Calculated properties

gaseous Rh(C4H6)⁺, cation of: (butadiene)rhodium / ωB97M-V//ωB97X-D3(BJ) / ground-state multiplicity 1
MoSi2 in I4/mmm, Cr on Si's site / PBEsol (remark: not checked against measurements) / defect formation energy relative to the lowest-energy Cr site at the Mo-rich limit where a native defect becomes spontaneous 0.00 eV / defect formation energy relative to the lowest-energy Cr site at the Si-rich limit where a native defect becomes spontaneous 6.97 eV / defect formation energy relative to the lowest-energy Cr site, with chemical potentials halfway between their extremes 2.65 eV
oxygen vacancy in TaN(001)/a-Al<sub>2</sub>O<sub>3</sub>/TaN(001) stack (+4.8 O/nm²), site coordinated to 1 Al and 1 Ta, 2.0 Å from the electrode's surface plane at interface 2, 8.0×10¹³ cm⁻² / PBEsol (remark: one site in one model; only metastable here; includes a wider rearrangement of the stack; only its sign was checked against measurements) / ΔSBH for electrons (positive = increase in effective work function) 0.04 eV
Ge (germanium) in Fd-3m, no. 227, fully relaxed (111)[11-2] shear deformation / RPBE (remark: not checked against measurements) / engineering shear strain γ at the ideal shear strength 28 %
Ir(111)-(2×2)-O (θ = 1/4, fcc sites), surface Ir atom (bonded to 9 Ir, and to C of the adsorbate; 1.1 Å below the adsorbate-free surface's top heavy atom) beside reacted CH2 (split into CH (on Ir and O) and H (on Ir)), 0.98 nm⁻² coverage / PBEsol ΔSCF on r2SCAN+rVV10 geometries (remark: other products may be lower) / Ir 4f7/2 binding energy (referenced to the Fermi level, calibrated to one measured line) 60.74 eV / Ir 4f7/2 relative binding energy (substrate line set to zero) -0.07 eV
electron-attachment-induced fragmentation of vapor-phase SbCl<sub>2</sub>(SH) into SbCl(SH)⁻ and neutral Cl / B2GP-PLYP-D3(BJ)//ωB97X-D3(BJ) (remark: not checked against measurements) / E<sub>th</sub> (thermochemical, 0 K) 1.46 eV
gas-phase dissociative ionization e⁻ + MoCl5(NMe3) → MoCl4(NMe3) + Cl⁺ + 2 e⁻ / r2SCAN-D4//ωB97X-D3(BJ) (remark: not checked against measurements) / E<sub>th</sub> (thermochemical, 0 K) 14.89 eV
N(CH<sub>3</sub>)<sub>2</sub>* + H<sub>2</sub>O* → HN(CH<sub>3</sub>)<sub>2</sub>* + OH* on Mo(321) / harmonic transition-state theory on RPBE//rev-vdW-DF2 / common logarithm of the rate constant of the forward reaction in s⁻¹ per site, at 200 °C and unit coverages 5.8 / common logarithm of the rate constant of the forward reaction in s⁻¹ per site, at 300 °C and unit coverages 6.8 / common logarithm of the rate constant of the forward reaction in s⁻¹ per site, at 400 °C and unit coverages 7.6 / common logarithm of the rate constant of the back reaction in s⁻¹ per site, at 300 °C and unit coverages 2.6
interstitial F in amorphous In-Ga-Zn oxide (In:Ga:Zn = 4:2:3), at a site where it rests at charge -1 as a fluoride ion, with F bonded to In at 2.09 Å, In at 2.09 Å, Fermi level at the conduction band minimum, against ½F2 / DD-PBE0 (remark: a learned potential made the glass; not checked against measurements; one site in one model; includes a lasting rearrangement of the glass) / E^f (q = -1) -4.40 eV
N,N'-di-tert-butylacetamidine adsorbed on bare Cu(111), associative (non-dissociative) adsorption at 0.67 nm⁻² / vdW-DF2 (remark: the same calculation in r2SCAN+rVV10 missed its lab check) / adsorption energy (negative if bound) -0.65 eV
amorphous oxide with a metal composition of In:Ga:Zn = 1:1:2, Ga atom (with a share of the trapped electrons; neighbours O at 1.88, 1.88 and 1.93 Å; nearest metal Ga at 2.68 Å; 1.57 Å from the defect) at an O vacancy (charge 0; the missing O was bonded to 2 Ga and 1 Zn; nearest metals Ga at 1.6 Å, Ga at 1.6 Å, Zn at 2.4 Å, Zn at 3.2 Å and Zn at 3.6 Å) / r²SCAN (remark: not checked against measurements; a learned potential made the glass; with the core hole its sign may differ) / initial-state Ga 1s core-level binding energy shift relative to the Ga average in the defect-free film 0.10 eV / Ga 1s BE shift (initial state only, same atom, defective minus pristine) 0.36 eV
gaseous SnMe(OH)2, name: dihydroxo(methyl)tin / CCSD(T)//ωB97X-D3(BJ) (remark: not checked against measurements) / vertical ionization energy 8.15 eV / adiabatic ionization energy 7.21 eV / vertical EA 1.73 eV / adiabatic electron affinity 2.35 eV / anion vertical detachment energy 2.82 eV
bare Si(100) p(2×2) surface with tilted dimers, surface Si atom (bonded to 3 Si, and to P of the adsorbate; 0.5 Å below the adsorbate-free surface's top heavy atom) beside intact adsorbed PH3, 0.85 nm⁻² coverage / r2SCAN on r2SCAN+rVV10 geometries / ground-state partial charge on Si from Bader analysis 0.09 e / Q<sub>Bader</sub> of Si (final state, incl. core-hole charge) -0.83 e
ZnO (space group P63mc) with 2.08% Zr occupancy of the Zn sites (8.8×10²⁰ Zr atoms per cm³), periodically doped with neutral impurities, r2SCAN cell parameters from before doping, excluding SOC / TASK on r2SCAN geometries (remark: not checked against measurements) / E<sub>F</sub> − E<sub>CBM</sub> of the pure host at equal electron concentration with a homogeneous compensating background charge 1.419 eV
bare Co(0001), ordered monolayer of the amine C4H11N (R-NH2 → RNH2*, R = butyl), 4.76 molecules per nm², 1 per cell / optB88-vdW on rev-vdW-DF2 geometries (remark: not checked against measurements; uncertain by about 0.2 μB) / change in the ferromagnetic slab's spin magnetic moment on monolayer formation -0.4 μB per molecule
P42/nmc-phase Hf<sub>0.25</sub>Zr<sub>0.75</sub>O<sub>2</sub> with 1.56% O-site vacancies left uncompensated, no applied stress, one SQS realization with cell contents Zr<sub>24</sub>Hf<sub>8</sub>O<sub>63</sub> / r2SCAN+rVV10 (remark: not checked against measurements) / smallest pseudocubic lattice constant 5.071 Å / intermediate-length cell edge in the pseudocubic setting 5.071 Å / max(a<sub>pc</sub>, b<sub>pc</sub>, c<sub>pc</sub>) 5.190 Å